Rb2RhI2Br4 [Fmmm] was studied in r2SCAN+rVV10, where its Rh-site μ_spin magnitude (incl. SOC) equals 0.18 μ_B and its total spin moment (SOC included) equals 0.68 μB per formula unit. Within DFT-r2SCAN, Bi2CuPtO6 [P21/c] is found to have a Cu-site μ_spin magnitude (incl. SOC) of 0.59 μ_B. TlCuScCl6 (thallium copper scandium chloride) [C2] was studied in r2SCAN+U+rVV10, where its Cu-site μ_spin magnitude (incl. SOC) equals 0.59 μ_B. VFe2Pt9 intermetallic [P4/mmm] was studied in DFT-r2SCAN, where its V-site μ_spin magnitude (incl. SOC) equals 1.45 μ_B and its Fe-site μ_spin magnitude (incl. SOC) equals 3.60 μ_B. Within DFT-r2SCAN, BaSrCu3AmO6 [P4mm] is found to have an Am-site μ_spin magnitude (incl. SOC) of 5.17 μ_B. CoHf3S6 (cobalt hafnium sulfide) [R-3] was studied in DFT-r2SCAN, where its Co-site μ_spin magnitude (incl. SOC) equals 1.82 μ_B and its total spin moment (SOC included) equals 1.75 μB per formula unit. Within DFT-r2SCAN, WNi4Ir [F-43m] is found to have a Ni-site μ_spin magnitude (incl. SOC) of 0.40 μ_B, an Ir-site μ_spin magnitude (incl. SOC) of 0.14 μ_B and a total spin moment (SOC included) of 1.60 μB per formula unit. Na2UPu2Se6 (sodium uranium plutonium selenide) [C2/m] was studied in r2SCAN+rVV10, where its U-site μ_spin magnitude (incl. SOC) equals 1.90 μ_B, its Pu-site μ_spin magnitude (incl. SOC) equals 4.62 μ_B and its total spin moment (SOC included) equals 11.58 μB per formula unit. Within DFT-r2SCAN, Cr3TaS8 (chromium tantalum sulfide) [R-3m] is found to have a Cr-site μ_spin magnitude (incl. SOC) of 2.55 μ_B, a S-site μ_spin magnitude (incl. SOC) of 0.15 μ_B and a total spin moment (SOC included) of 7.13 μB per formula unit. CdInNpCl6 [P-31c] was studied in r2SCAN+U, where its Np-site μ_spin magnitude (incl. SOC) equals 3.58 μ_B and its total spin moment (SOC included) equals 3.88 μB per formula unit. WCrB2 (tungsten chromium boride) [I-4m2] was studied in DFT-r2SCAN, where its Cr-site μ_spin magnitude (incl. SOC) equals 1.40 μ_B. FrMnTe2 (francium manganese telluride) [C2/c] was studied in r2SCAN+rVV10, where its Mn-site μ_spin magnitude (incl. SOC) equals 3.99 μ_B and its total spin moment (SOC included) equals 4.02 μB per formula unit. Within r2SCAN+rVV10, Cs4Y3NpSe8 (cesium yttrium neptunium selenide) [R-3m] is found to have a Np-site μ_spin magnitude (incl. SOC) of 3.59 μ_B and a total spin moment (SOC included) of 3.88 μB per formula unit. OsBr2F2 [Cmmm] was studied in r2SCAN+rVV10, where its Os-site μ_spin magnitude (incl. SOC) equals 0.87 μ_B and its F-site μ_spin magnitude (incl. SOC) equals 0.15 μ_B. Hf2MoCr3 intermetallic [R-3m] was studied in DFT-r2SCAN, where its Mo-site μ_spin magnitude (incl. SOC) equals 0.16 μ_B. Within DFT-r2SCAN, Ag4PaF10 (silver protactinium fluoride) [I4/m] is found to have an Ag-site μ_spin magnitude (incl. SOC) of 0.16 μ_B and a total spin moment (SOC included) of 0.94 μB per formula unit. Rb2Ce2PaSe6 [C2/m] was studied in r2SCAN+rVV10, where its Ce-site μ_spin magnitude (incl. SOC) equals 1.00 μ_B, its Pa-site μ_spin magnitude (incl. SOC) equals 0.86 μ_B and its total spin moment (SOC included) equals 2.91 μB per formula unit. Within r2SCAN+rVV10, NaYPuBr6 (sodium yttrium plutonium bromide) [P-31c] is found to have a Pu-site μ_spin magnitude (incl. SOC) of 5.25 μ_B and a total spin moment (SOC included) of 5.86 μB per formula unit. Within r2SCAN+rVV10, Na2PaUSe4 (sodium protactinium uranium selenide) [P2/m] is found to have a Pa-site μ_spin magnitude (incl. SOC) of 1.18 μ_B and a U-site μ_spin magnitude (incl. SOC) of 2.48 μ_B. Within r2SCAN+rVV10, Ce2H2IBr3 [P3m1] is found to have a Ce-site μ_spin magnitude (incl. SOC) of 0.93 μ_B. Within r2SCAN+U, Ba2NpRuO6 [Fm-3m] is found to have a Np-site μ_spin magnitude (incl. SOC) of 2.27 μ_B, a Ru-site μ_spin magnitude (incl. SOC) of 1.04 μ_B and a total spin moment (SOC included) of 0.87 μB per formula unit. RbCuPuCl5 (rubidium copper plutonium chloride) [C2/c] was studied in r2SCAN+U, where its Pu-site μ_spin magnitude (incl. SOC) equals 4.58 μ_B and its total spin moment (SOC included) equals 4.86 μB per formula unit. Within r2SCAN+rVV10, K2TaBr6 (potassium tantalum bromide) [P21/c] is found to have a Ta-site μ_spin magnitude (incl. SOC) of 0.59 μ_B and a total spin moment (SOC included) of 0.97 μB per formula unit. Ba2InOsO6 (barium indium osmium oxide) [Fm-3m] was studied in DFT-r2SCAN, where its Os-site μ_spin magnitude (incl. SOC) equals 1.31 μ_B.